Crystal & Symmetry & System & Functional & Remark & Result \\
\hline
Pt$_{2}$SSe$_{2}$Te & P2$_{1}$, No. 4 & sheet, 4 layers thick & rVV10 & doubtful & IP 5.8 eV \\
CoBaTe2O8 & #12 & - & r²SCAN+rVV10 & - & electron band mass 0.51 m0 \\
RhNiP (100) & P4/nmm, No. 129 & 6.9 Å thin film & DFT-r2SCAN & - & E$_{surf}$ 1.9 J/m^2 \\
PbSn2S2Se & Cmc21 & (001) surface, 8.8 Å film & DFT-HSE06 & doubtful: it includes the strain energy of another functional's geometry & E$_{surf}$ 0.1 J/m^2 \\
AuGa$_{2}$Se$_{4}$ & P-42m, No. 111 & - & TM & - & electronic DOS in a window of about ±0.4 eV centered on the Fermi energy 0.455 states/eV per atom \\
BaPd2Al5 & Immm & (010) surface, 18.3 Å film & r²SCAN+SOC & - & electronic DOS in a window of about ±0.2 eV centered on the Fermi energy 0.359 states/eV per atom \\
Ba$_{2}$ScPd$_{4}$Sb$_{3}$ & P-4m2, No. 115 & Bi incorporated on the Sb sublattice (5-fold site), 16.7% Bi doping & DFT-PBEsol & - & electronic DOS in a window of about ±0.4 eV centered on the Fermi energy 0.563 states/eV per atom \\
Co$_{2}$NiB & C2, No. 5 & Cu incorporated on the Ni sublattice, sublattice concentration 1/8 & DFT-HSE06 & - & electronic DOS in a window of about ±0.4 eV centered on the Fermi energy 0.229 states/eV per atom; DOS spin polarization near E$_{F}$ -9.67 %; net magnetic moment of the simulation cell (spin only) 30.79 μ_B; largest atomic spin magnetic moment 2.092 μ_B \\